{"compound": "one Re atom on free-standing 1L 1H-MoS2 with a 21.8°-misoriented 5-7 tilt boundary with Mo-Mo bonds", "method": "RPBE on r2SCAN+rVV10 geometries", "remark": "not checked against measurements; the saddle is unconfirmed; leaving the opening costs more", "barrier to cross the sheet from its landing position [eV]": 0.76}
{"compound": "elementary step *Ti(CH3CH(CH3)O)3 → *Ti(CH3CH(CH3)O)2 + *CH3CH(CH3)O over the Al-terminated Al3Ti (110) facet", "method": "harmonic transition-state theory on rev-vdW-DF2", "remark": "this method missed its lab check on barriers", "log10 of the forward rate constant in s⁻¹ at 200 °C": 2.1, "log10 of the forward rate constant in s⁻¹ at 300 °C": 3.9, "log10 of the forward rate constant in s⁻¹ at 400 °C": 5.1, "log₁₀(k_−1/s⁻¹), reverse step, per site with θ = 1 for each reacting adsorbate, T = 300 °C": 8.0}